DFT results

Q: What does r²SCAN give for UBC (Cmcm) (+1.6% (001) biaxial strain)?
A: The density of states within about 0.2 eV of the Fermi energy is 1.175 states/eV per atom, the E_strain is 8.759 meV atom⁻¹ and the average of the two in-plane principal stresses (tension taken as positive) is 7.050 GPa.

Experimentally, MoS2 (P63/mmc) has an electron mass of 0.85 m_e (approximate, electron-doped surface layer, density of order 1e13 cm-2, ARPES).
Q: What does v2-sregTM give for 3R-MoS₂ (R3m) (applied [1-100]–[0001] shear of +4.5%) (remark: doubtful)?
A: The effective mass of electrons is 0.65 m_e.